{"formula": "AuScSe2", "sg": "R-3m, #166", "xc": "a learned potential, on a structure that the potential relaxed and DFT didn't", "MLIP-relaxed volume (no DFT relaxation) [Å³ per atom]": 25.45, "ΔE_f with both energy and relaxation from an ML potential instead of DFT [eV atom⁻¹]": -1.114, "MLIP energy above competing phases (MLIP-relaxed structure, no DFT relaxation) [meV atom⁻¹]": 111}
{"formula": "K2PdAs", "sg": "Cmcm", "xc": "a learned potential, on a structure that the potential relaxed and DFT didn't", "MLIP-relaxed volume (no DFT relaxation) [Å³ per atom]": 27.18, "ΔE_f with both energy and relaxation from an ML potential instead of DFT [eV atom⁻¹]": -0.424, "MLIP energy above competing phases (MLIP-relaxed structure, no DFT relaxation) [meV atom⁻¹]": -10}
{"formula": "LiMgPt2B", "sg": "Pmc21, #26", "xc": "a learned potential, on a structure that the potential relaxed and DFT didn't", "MLIP-relaxed volume (no DFT relaxation) [Å³ per atom]": 13.81, "ΔE_f with both energy and relaxation from an ML potential instead of DFT [eV atom⁻¹]": -0.502, "MLIP energy above competing phases (MLIP-relaxed structure, no DFT relaxation) [meV atom⁻¹]": 97}
{"formula": "Ir3BeB", "sg": "R3c", "xc": "a learned potential, on a structure that the potential relaxed and DFT didn't", "MLIP-relaxed volume (no DFT relaxation) [Å³ per atom]": 12.34, "ΔE_f with both energy and relaxation from an ML potential instead of DFT [eV atom⁻¹]": 0.075, "MLIP energy above competing phases (MLIP-relaxed structure, no DFT relaxation) [meV atom⁻¹]": 440}
{"formula": "AgAuS", "sg": "Cmcm, #63", "xc": "a learned potential, on a structure that the potential relaxed and DFT didn't", "MLIP-relaxed volume (no DFT relaxation) [Å³ per atom]": 19.96, "ΔE_f with both energy and relaxation from an ML potential instead of DFT [eV atom⁻¹]": -0.020, "MLIP energy above competing phases (MLIP-relaxed structure, no DFT relaxation) [meV atom⁻¹]": 32}
{"formula": "Li2Cu2S2Cl", "sg": "P63mc, #186", "xc": "a learned potential, on a structure that the potential relaxed and DFT didn't", "MLIP-relaxed volume (no DFT relaxation) [Å³ per atom]": 17.07, "ΔE_f with both energy and relaxation from an ML potential instead of DFT [eV atom⁻¹]": -0.975, "MLIP energy above competing phases (MLIP-relaxed structure, no DFT relaxation) [meV atom⁻¹]": 93}
{"formula": "Li2Zr2NbN4", "sg": "R-3m", "xc": "a learned potential, on a structure that the potential relaxed and DFT didn't", "MLIP-relaxed volume (no DFT relaxation) [Å³ per atom]": 10.48, "ΔE_f with both energy and relaxation from an ML potential instead of DFT [eV atom⁻¹]": -1.373, "MLIP energy above competing phases (MLIP-relaxed structure, no DFT relaxation) [meV atom⁻¹]": 36}
{"formula": "IrAl2", "sg": "Cmcm, #63", "xc": "a learned potential, on a structure that the potential relaxed and DFT didn't", "MLIP-relaxed volume (no DFT relaxation) [Å³ per atom]": 14.88, "ΔE_f with both energy and relaxation from an ML potential instead of DFT [eV atom⁻¹]": -0.661, "MLIP energy above competing phases (MLIP-relaxed structure, no DFT relaxation) [meV atom⁻¹]": 182}